Pd$_{6}$YSi$_{4}$ (P-6m2, No. 187) by r²SCAN => G-modulus 57 GPa, Young's modulus of elasticity 154 GPa
SnS (Pnma, No. 62) by vdW-DF-cx => formation energy per atom -0.52 eV per atom; vs experimental value: formation enthalpy = -101 kJ/mol (orthorhombic)
CuPS (Pnma, No. 62) by r²SCAN => G-modulus 44 GPa, Young's modulus of elasticity 112 GPa
YZrRu2 (P4/mmm), (112) surface by r2SCAN+rVV10 => work function φ 3.54 eV
Ca3Ga4O9 (Cmm2) by HSE06 => electron Fermi-surface complexity factor calculated with the HSE06 hybrid functional 1, m$_{e}$* (HSE06, lightest direction) 0.37 mₑ, HSE06 conduction-band effective mass in the heavy-mass direction 0.40 mₑ, minimum vertical separation between the two lowest conduction bands near the CBM (HSE06) 1.53 eV, assured electron complexity factor (HSE06) 1, assured DOS mass m$_{d}$* for electrons from HSE06 0.38 mₑ
fluorite-type RaF$_{2}$ by the study of doping limits (r2SCAN, against HSE06's band edges) => n-type dopability limit below the conduction-band minimum (CBM) -0.02 eV, p-type dopability limit above the valence band edge 0.33 eV
RhIr4 (I4/m), (121) surface by r²SCAN => surface energy γ 2.50 J m-2
CoBa$_{2}$O$_{4}$ (P2$_{1}$/c, No. 14) by r²SCAN => calculated energy gap 1.36 eV
ZrMnIr (Cmcm) by r²SCAN => G-modulus 84 GPa, Young's modulus of elasticity 216 GPa
Ruddlesden-Popper ZrBa$_{2}$O$_{4}$ by r²SCAN => single-particle level of the hole polaron measured from the VBM 1.52 eV, energy gain upon hole self-trapping 0.50 eV, O-centered hole polaron level depth 1.52 eV
monoclinic Nb$_{2}$SrO$_{6}$ by derived from a search for surface states (r2SCAN) => fraction of the bulk semilocal band gap retained at the surface 88 %
GaPtY$_{2}$ (P2$_{1}$/m, No. 11) by r²SCAN => density 8.02 g cm⁻³, formation energy ΔE$_{cp}$ relative to the most competing phases 28 meV/atom, cohesive energy E$_{c}$ 5.22 eV per atom, DOS at E$_{F}$ 0.69 per eV per atom